β-Si3N4, Mg_Si by HSE06 hybrid DFT (remark: a further charge may be stable) => highest stable charge state 0.00 e, lowest stable charge state -2 e
ligand redistribution CrO2Cl2(g) + AlH3(g) → CrH(O)2Cl(g) + AlH2Cl(g) by r2SCAN-D4//ωB97X-D3(BJ) (remark: not checked against measurements; a species has a lower, rearranged form) => ΔrH(298 K) -57.4 kJ/mol
amorphous HfO2 with 6.7 OH per nm², reaction O-H* + Hf(OtBu)4 → O-Hf(OtBu)3* + tBuOH (Hf(OtBu)4 = tetrakis(tert-butoxo)hafnium), 2.39 nm² cell, gas at 10 Pa by transition-state theory on ωB97M-V//r2SCAN+rVV10 (remark: not checked against measurements; includes a surface proton's move; one patch of a glass that a learned potential made) => EA (Arrhenius) for volatile product desorption at 250 °C 0.82 eV, decadic logarithm of the rate constant for release of the gaseous product from the surface in s⁻¹ at 250 °C 11.2
4H-SiC (P63mc) with Sb on 2.78% of the C sites (1.3×10²¹ cm⁻³), periodic array of neutral dopants, site beside 4 Si (hexagonal), at the undoped r2SCAN lattice, site symmetry 3m, no spin-orbit coupling by r2SCAN meta-GGA (remark: not checked against measurements; another form is close in energy, and other methods may prefer it; the valence band edge is ill-defined) => computed mean energy of the Sb p level in the gap (above the valence band edge) 0.11 eV, computed bottom of the Sb p level in the gap (above the valence band edge) -0.55 eV, computed top of the Sb p level in the gap (above the valence band edge) 0.64 eV, occupancy f of the Sb-p gap level 100 %, share on Sb of the Sb p level in the gap 31 %
second intermediate in the aqueous cleavage of the In-O bond of [In(OH)3-OSi(OH)3]⁻ (a cluster model of a silicate of In) by HF, 3 further explicit waters, etchant at 1 mol/L, a path on which the metal first binds the new group; at this point: with the bond whole and a new group other than water on the metal by ωB97M-V/SMD//B3LYP-D4 => In-O Wiberg bond order (bond to the leaving group) 0.21, charge of the central In in Knizia's intrinsic atomic orbital scheme 1.60 e, leaving O atom charge (IAO) -0.89 e, Wiberg bond index of the newly formed In–F bond 0.42
cubic RhAl [Pm-3m], Rh_Al by RPBE + defect scattering theory (remark: not checked against measurements; may not be converged with the cell's size) => residual resistivity per atomic percent in the dilute limit 19.0 μΩ cm per at.%
a free-standing (001) film of 6 cation layers cut from antipolar orthorhombic (Pbca) Hf0.5Zr0.5O2, indexed on a 10.0 × 5.2 × 5.1 Å cell, Hf and Zr in alternate planes, bare by r2SCAN+rVV10 (remark: this method missed its lab check) => Δd_1,2/d_bulk (cation layers counted from the surface, average of both surfaces) -1.6 %, Δd_2,3/d_bulk (cation layers counted from the surface, average of both surfaces) 0.1 %, Δd_3,4/d_bulk (cation layers counted from the surface, average of both surfaces) -0.1 %
the aqueous oxidation of the Ge-Si bond of GeH2(OH)-SiH3 (a cluster model of SiGe) by H2O2, 3 further explicit waters, etchant at 1 mol/L, multistep oxidation by r2SCAN-D4/SMD//B3LYP-D4 (remark: this method missed its lab check; ωB97M-V's barriers for Ge and SiGe are far above those from measured etch rates) => free energy of activation ΔG_act (25 °C, max. rise from reactants or any prior minimum) 64.9 kJ/mol, base-10 logarithm of the per-bond Eyring rate in s⁻¹ at 25 °C and an etchant concentration of 1 mol L⁻¹ 1.4